Calculated properties

We ran r²SCAN on ZrSrTeO6 (P312) and found that its static dielectric constant ε_0 is 11.2.
When In2ZnSiO6 (R3) is calculated with r²SCAN, the static dielectric constant ε_0 is 14.9.
When ZnBa2F6 (P-3m1) is calculated with GGA-PBEsol, the static dielectric constant ε_0 is 16.2.
When Ga4InP5 (R3m) (uniaxial strain ε = -1% along [0001]) is calculated with GGA-PBEsol (remark: doubtful), the static dielectric constant ε_0 is 13.0.
We ran r²SCAN on LuLaCsF7 (Amm2) and found that its static dielectric constant ε_0 is 9.5.
We ran GGA-PBEsol on Al2GeTe (I-42d) (remark: doubtful) and found that its static dielectric constant ε_0 is 14.2.
When AlGaInN3 (Cmc21) is calculated with GGA-PBEsol, the static dielectric constant ε_0 is 10.8.
We ran GGA-PBEsol on CoCaKH6 (F-43m) and found that its static dielectric constant ε_0 is 10.3.
We ran r2SCAN+D3(BJ) on GaRbC2O6 (R-3) and found that its static dielectric constant ε_0 is 6.6.
When half-Heusler BiRhZr ((001)-plane biaxial strain: +2%) is calculated with r²SCAN (remark: doubtful), the static dielectric constant ε_0 is 25.2.
We ran GGA-PBEsol on SrZrO3 (Pnma) and found that its static dielectric constant ε_0 is 37.4. Measurements on it find a static permittivity of 30 (ceramic, at 11 GHz).
When TlLi2I3 (P-4m2) (pressurized to 2 GPa) is calculated with r²SCAN, the static dielectric constant ε_0 is 11.0.
We ran GGA-PBEsol on ZnHfO3 (R3c) and found that its static dielectric constant ε_0 is 30.0.
We ran r2SCAN+D4 on K2Ba2BiSb (P-4m2) (1 + 1 superlattice) and found that its static dielectric constant ε_0 is 9.1.
We ran r²SCAN on Si5GeP8 (Cc) (remark: doubtful) and found that its static dielectric constant ε_0 is 14.6.
We ran r2SCAN+D3(BJ)-ATM on YKS2 (R-3m) ((11-20)-plane biaxial strain: +1%) and found that its static dielectric constant ε_0 is 10.9.